* a-InGaZnO$_4$ (low density, 4.75 g/cc), O atom (bonded to 1 In, 1 Ga and 1 Zn; to 2 In, 1 Ga and 1 Zn without the defect; 3.53 Å from the defect) at an O vacancy holding two H (charge 0; as two H on metals; the missing O was bonded to 2 In and 1 Zn; nearest metals In at 2.1 Å, In at 2.5 Å, Zn at 2.5 Å, Zn at 2.6 Å and Zn at 3.7 Å): HSE06 on r²SCAN geometries (remark: such values missed their lab check; a learned potential made the glass) NQCC C_Q for ¹⁷O 4.50 MHz